Within G0W0@r2SCAN, sulvanite Cu3NbS4 is found to have a computed Eg,dir − Eg (G0W0, no excitonic effects) of 0.39 eV.

Within G0W0@r2SCAN, La2Th2O7 in P-4m2, no. 115 is found to have a computed Eg,dir − Eg (G0W0, no excitonic effects) of 0.05 eV.